Calculated properties

We ran DFT (r2SCAN) on Zn on Al's site next to interstitial H in alpha-Al2O3 (space group R-3c) (charge 0, C1 symmetry, local vibrational mode: the 3rd highest of 3, a bend or wag of H across its bond to O) and found that its share of the mode's kinetic energy (on the defect's H) is 0.84, its share of the mode's kinetic energy (on an O 0.99 Å from the defect's H) is 0.07 and its angle of the motion from the c axis (for the defect's H) is 69 degrees.
When the H-B pair (H_i–B_Mg) in MgO (charge 0, C3v symmetry, local vibrational mode: the 4th highest of 4, 2-fold degenerate) is calculated with DFT (r2SCAN), the share of the mode's kinetic energy (on the defect's B) is 0.54, the share of the mode's kinetic energy (on an O 1.56 Å from the defect's B, the highest in share of 3 such) is 0.06, the share of the mode's kinetic energy (on an O 1.56 Å from the defect's B, the 2nd highest in share of 3 such) is 0.06 and the share of the mode's kinetic energy (on an O 1.56 Å from the defect's B, the 3rd highest in share of 3 such) is 0.06.
We ran DFT (r2SCAN) on interstitial C next to interstitial H in diamond cubic Si (space group Fd-3m) (charge +1, Cs symmetry, local vibrational mode: the 7th highest of 7, mostly of atoms other than the defect's H and C) and found that its share of the mode's kinetic energy (on a Si 1.92 Å from the defect's C, the higher in share of 2 such) is 0.17, its share of the mode's kinetic energy (on a Si 1.92 Å from the defect's C, the lower in share of 2 such) is 0.17, its share of the mode's kinetic energy (on a Si 1.80 Å from the defect's C) is 0.10, its share of the mode's kinetic energy (on the defect's C) is 0.08, its share of the mode's kinetic energy (on a nearby Si, the highest in share of 4 such) is 0.07 and its share of the mode's kinetic energy (on a nearby Si, the 2nd highest in share of 4 such) is 0.07.
We ran DFT (r2SCAN) on interstitial H next to interstitial O in InGaZnO4 (space group P2/m) (Ga and Zn ordered in rows, charge -1, C1 but nearly Cs symmetry, local vibrational mode: the 3rd highest of 4 found about its light atoms) (remark: the defect has a further local mode, which wasn't calculated) and found that its share of the mode's kinetic energy (on an O 2.36 Å from the defect's O, the higher in share of 2 such) is 0.62, its share of the mode's kinetic energy (on the defect's O) is 0.18 and its share of the mode's kinetic energy (on an O 2.36 Å from the defect's O, the lower in share of 2 such) is 0.10.
We ran DFT (r2SCAN) on the O-F pair (O_i–F_i) in zinc blende SiGe (space group F-43m) (an ordered alloy, charge -1, Cs symmetry, local vibrational mode: the 6th highest of 7 found about its light atoms, in a phonon gap) (remark: the defect has a further local mode, which wasn't calculated) and found that its share of the mode's kinetic energy (on a nearby Ge, the higher in share of 2 such) is 0.22, its share of the mode's kinetic energy (on the defect's F) is 0.20, its share of the mode's kinetic energy (on a nearby Ge, the lower in share of 2 such) is 0.11, its share of the mode's kinetic energy (on the defect's O) is 0.04, its share of the mode's kinetic energy (on a Ge 1.81 Å from the defect's O) is 0.04 and its share of the mode's kinetic energy (on a Si 1.63 Å from the defect's O) is 0.03.
We ran DFT (r2SCAN) on H in an interstitial position in rhombohedral perovskite LaAlO3 (charge +1, C1 symmetry, local vibrational mode: the highest of 3, mainly a stretch of O-H) and found that its share of the mode's kinetic energy (on the defect's H) is 0.94, its share of the mode's kinetic energy (on an O 0.98 Å from the defect's H) is 0.06 and its angle of the motion from the c axis (for the defect's H) is 44 degrees.
We ran DFT (r2SCAN) on the N-N pair (N_i–N_i) in 4H-SiC (space group P6_3mc) (4H polytype, charge 0, C1 symmetry, local vibrational mode: the 4th highest of 5 found about its light atoms) (remark: may lie within the host's longitudinal optical band) and found that its share of the mode's kinetic energy (on a C 1.43 Å from the defect's N) is 0.24, its share of the mode's kinetic energy (on a nearby C, the higher in share of 2 such) is 0.12, its share of the mode's kinetic energy (on the defect's N with the longer distance to its nearest C) is 0.10, its share of the mode's kinetic energy (on a nearby C, the lower in share of 2 such) is 0.09, its share of the mode's kinetic energy (on a Si 1.66 Å from the defect's N) is 0.07 and its share of the mode's kinetic energy (on the defect's N with the shorter distance to its nearest C) is 0.05.
We ran DFT (r2SCAN) on the H-B pair (H_i–B_Ga) in GaN (charge +1, Cs symmetry, local vibrational mode: the 5th highest of 13) and found that its share of the mode's kinetic energy (on an N 1.52 Å from the defect's B, the highest in share of 3 such) is 0.36, its share of the mode's kinetic energy (on an N 1.52 Å from the defect's B, the 2nd highest in share of 3 such) is 0.18, its share of the mode's kinetic energy (on an N 1.52 Å from the defect's B, the 3rd highest in share of 3 such) is 0.17, its share of the mode's kinetic energy (on the defect's H) is 0.16, its share of the mode's kinetic energy (on an N 1.01 Å from the defect's H) is 0.05 and its share of the mode's kinetic energy (on the defect's B) is 0.03.
We ran DFT (r2SCAN) on B on Si's site next to F on O's site in HfSiO4 (space group I41/amd) (charge 0, Cs symmetry, local vibrational mode: the 2nd highest of 3) (remark: may lie within the host's longitudinal optical band) and found that its share of the mode's kinetic energy (on the defect's B) is 0.48, its share of the mode's kinetic energy (on an O 1.40 Å from the defect's B, the higher in share of 2 such) is 0.11, its share of the mode's kinetic energy (on an O 1.40 Å from the defect's B, the lower in share of 2 such) is 0.11 and its angle of the motion from the c axis (for the defect's B) is 90 degrees.
When Al on In's site next to interstitial H in bixbyite In2O3 (space group Ia-3) (charge +1, C1 symmetry, local vibrational mode: the 4th highest of 4, in a phonon gap) is calculated with DFT (r2SCAN), the share of the mode's kinetic energy (on an O 0.98 Å from the defect's H) is 0.03 and the share of the mode's kinetic energy (on an O 1.99 Å from the defect's Al, the 3rd highest in share of 3 such) is 0.03.
When O on N's site next to interstitial H in wurtzite AlN (space group P63mc) (charge 0, Cs symmetry, local vibrational mode: the highest of 3) is calculated with DFT (r2SCAN), the share of the mode's kinetic energy (on the defect's H) is 0.98 and the angle of the motion from the c axis (for the defect's H) is 90 degrees.
We ran DFT (r2SCAN) on the H-P pair (H_i–P_Ge) in Ge (at the measured lattice, charge 0, C3v symmetry, local vibrational mode: the 3rd highest of 4, 2-fold degenerate) (remark: the structure may be metastable in r2SCAN) and found that its share of the mode's kinetic energy (on the defect's P) is 0.74, its share of the mode's kinetic energy (on a Ge 2.38 Å from the defect's P, the highest in share of 3 such) is 0.08, its share of the mode's kinetic energy (on a Ge 2.38 Å from the defect's P, the 2nd highest in share of 3 such) is 0.08 and its share of the mode's kinetic energy (on a Ge 2.38 Å from the defect's P, the 3rd highest in share of 3 such) is 0.08.
We ran DFT (r2SCAN) on O on Se's site next to a vacancy of W in 2H-WSe2 (space group P63/mmc) (2H polytype, at the measured lattice, charge 0, Cs symmetry, local vibrational mode: the highest of 4) (remark: the ground state's spin is unsure) and found that its share of the mode's kinetic energy (on the defect's O) is 0.93, its share of the mode's kinetic energy (on a W 1.95 Å from the defect's O) is 0.03, its share of the mode's kinetic energy (on a W 1.96 Å from the defect's O) is 0.03 and its angle of the motion from the c axis (for the defect's O) is 34 degrees.
We ran DFT (r2SCAN) on Na on Zn's site next to interstitial H in wurtzite ZnO (space group P63mc) (charge 0, Cs symmetry, local vibrational mode: the highest of 4, mainly a stretch of O-H) and found that its share of the mode's kinetic energy (on the defect's H) is 0.94, its share of the mode's kinetic energy (on an O 0.97 Å from the defect's H) is 0.06 and its angle of the motion from the c axis (for the defect's H) is 73 degrees.
When the Mg-C pair (Mg_Hf–C_O) in monoclinic HfO2 (charge +2, at a 3-fold site of O, C1 symmetry, local vibrational mode: the highest of 3, mainly a stretch of O-C) is calculated with DFT (r2SCAN), the share of the mode's kinetic energy (on the defect's C) is 0.60, the share of the mode's kinetic energy (on an O 1.31 Å from the defect's C) is 0.33 and the share of the mode's kinetic energy (on an O 1.33 Å from the defect's C) is 0.07.
We ran DFT (r2SCAN) on C on Si's site next to interstitial Li in α-quartz SiO2 (space group P3221) (charge -1, C1 symmetry, local vibrational mode: the highest of 3, mainly a stretch of O-C) and found that its share of the mode's kinetic energy (on an O 1.33 Å from the defect's C) is 0.45, its share of the mode's kinetic energy (on the defect's C) is 0.33, its share of the mode's kinetic energy (on an O 1.35 Å from the defect's C) is 0.06 and its angle of the motion from the c axis (for the defect's C) is 81 degrees.
When the H-C pair (H_i–C_Si) in beta-Si3N4 (charge -1, Cs symmetry, local vibrational mode: the 2nd highest of 4 found about its light atoms, a bend or wag of H across its bond to C) is calculated with DFT (r2SCAN) (remark: the defect has a further local mode, which wasn't calculated), the share of the mode's kinetic energy (on the defect's H) is 0.92, the share of the mode's kinetic energy (on the defect's C) is 0.03, the share of the mode's kinetic energy (on an N 1.48 Å from the defect's C) is 0.03 and the angle of the motion from the c axis (for the defect's H) is 90 degrees.
When the vacancy-Si pair (Vac_Zr–Si_Hf) in HfZrO4 (space group Pc) (polar orthorhombic phase, Hf and Zr in alternate (001) planes, charge -4, C1 symmetry, local vibrational mode: the 3rd highest of 4, mostly of atoms other than the defect's Si) is calculated with DFT (r2SCAN), the share of the mode's kinetic energy (on a nearby O) is 0.33, the share of the mode's kinetic energy (on an O 1.67 Å from the defect's Si) is 0.23, the share of the mode's kinetic energy (on an O 1.68 Å from the defect's Si) is 0.10, the share of the mode's kinetic energy (on the defect's Si) is 0.08 and the share of the mode's kinetic energy (on an O 1.58 Å from the defect's Si) is 0.03.
When the O-H pair (O_i–H_i) in monoclinic ZrO2 (charge -1, C1 symmetry, local vibrational mode: the 3rd highest of 3, a bend or wag of H across its bond to O) is calculated with DFT (r2SCAN) (remark: may lie within the host's longitudinal optical band), the share of the mode's kinetic energy (on the defect's H) is 0.79 and the share of the mode's kinetic energy (on the defect's O) is 0.10.
We ran DFT (r2SCAN) on a C-on-S substitution in 2H-WS2 (space group P6_3/mmc) (2H polytype, at the measured lattice, charge 0, C3v symmetry, local vibrational mode: the highest of 2, 2-fold degenerate) and found that its share of the mode's kinetic energy (on the defect's C) is 0.96.
When H in an interstitial position in sinoite (Si2N2O) (charge +1, C1 symmetry, local vibrational mode: the only one, mainly a stretch of N-H) is calculated with DFT (r2SCAN), the share of the mode's kinetic energy (on the defect's H) is 0.94 and the share of the mode's kinetic energy (on an N 1.04 Å from the defect's H) is 0.06.
We ran DFT (r2SCAN) on the H-F pair (H_i–F_S) in molybdenite (MoS2) (space group P6_3/mmc) (2H polytype, at the measured lattice, charge 0, Cs symmetry, local vibrational mode: the 3rd highest of 3, a bend or wag of H across its bonds to Mo and F) and found that its share of the mode's kinetic energy (on the defect's H) is 0.89, its share of the mode's kinetic energy (on a Mo 1.64 Å from the defect's H) is 0.07 and its angle of the motion from the c axis (for the defect's H) is 90 degrees.